Ba5Co5O14 (space group P-3m1, No. 164) by r2SCAN → volume 13.6 Å³ per atom